{"compound": "zinc-blende Si0.5Ge0.5", "system": "boron–antimony defect pair (BSi–SbSi), an ordered alloy, charge 0, Cs symmetry", "method": "PBEsol at r2SCAN's lattice", "average B–Ge bond length (4 bonds of the defect B, 64-site supercell, single k-point) [angstrom]": 2.131}